Computed values

- plasma-free, thermal ALD of MnP-type RhSi on its own Si-terminated (011) face (indexed with b < a < c), dosing [RhCl(PF3)2]2 before SiH3N(CH3)2, doses: 10 Pa for 2 s then 100 Pa for 10 s, with 5 s purges: a mean-field microkinetic model on RPBE//rev-vdW-DF2 (worse than guessing on published processes) (remark: this model missed its lab check; growth from the precursor alone may be false; some by-products' volatility is assumed; saturation is unsure, as dense layers rebuild the surface; self-limited growth) net Rh growth per cycle (300 °C) 0.75 atoms/nm², net Si growth per cycle (300 °C) 0.99 atoms/nm²
- Rh-on-Rh(111) thermal ALD with (C2H5C5H4)Rh(CO)2 dosed before N2O in each cycle, doses: 10 Pa for 2 s then 100 Pa for 10 s, with 5 s purges: a mean-field microkinetic model on optB88-vdW//rev-vdW-DF2 (worse than guessing on published processes) (remark: this model missed its lab check; the model has no sink for the precursor's carbon, so any that stays limits growth; self-limited growth) net Rh growth per cycle (300 °C) 14 atoms/nm²